DFT results

Within HISS, Ga$_{2}$Al$_{2}$N$_{3}$P in P3m1 (+2.4% [1-100] uniaxial strain, lateral dimensions fixed) is found to have a density of states within about 0.2 eV of the Fermi level of 0.010 states/eV per atom.
Within r²SCAN, HfGaS in P4/nmm is found to have a density of states within about 0.2 eV of the Fermi level of 0.347 states/eV per atom, a Drude plasma energy (mean over directions) of 4.891 eV, a Drude plasma energy (in the basal plane) of 5.915 eV, a Drude plasma energy (along c) of 1.341 eV, a resistivity times mean free path, ρλ (mean over directions) of 16.70 10⁻¹⁶ Ω m² and a resistivity times mean free path, ρλ (in the basal plane) of 11.90 10⁻¹⁶ Ω m².
Within mBEEF, Sn$_{2}$PbSi in P-6m2 (uniaxial [0001] strain of -2%) (remark: doubtful) is found to have a density of states within about 0.2 eV of the Fermi level of 0.139 states/eV per atom.
Ta$_{2}$V$_{3}$Mo in R-3m was studied in OFR2, where its density of states within about 0.2 eV of the Fermi level equals 0.563 states/eV per atom.
Zn$_{2}$Sc$_{2}$Zr in I4/mmm was studied in GGA-PBEsol, where its density of states within about 0.2 eV of the Fermi level equals 0.936 states/eV per atom, its Drude plasma energy (mean over directions) equals 3.568 eV, its Drude plasma energy (in the basal plane) equals 3.858 eV, its Drude plasma energy (along c) equals 2.903 eV, its resistivity times mean free path, ρλ (mean over directions) equals 14.80 10⁻¹⁶ Ω m² and its resistivity times mean free path, ρλ (in the basal plane) equals 13.03 10⁻¹⁶ Ω m².
Within mBEEF, Mo$_{2}$Si in I4/mcm (+5.4% [100]/[001] shear strain) is found to have a density of states within about 0.2 eV of the Fermi level of 0.751 states/eV per atom, an energy relative to the unstrained cell of 19.20 meV/atom and a shear stress of 7.925 GPa.
TiZn2Sb in I-4m2 was studied in M06-SX, where its density of states within about 0.2 eV of the Fermi level equals 0.293 states/eV per atom and its mean Fermi velocity equals 6.709 10⁵ m/s.
BaCdSn in P6$_{3}$/mmc was studied in LDA, where its density of states within about 0.2 eV of the Fermi level equals 0.235 states/eV per atom.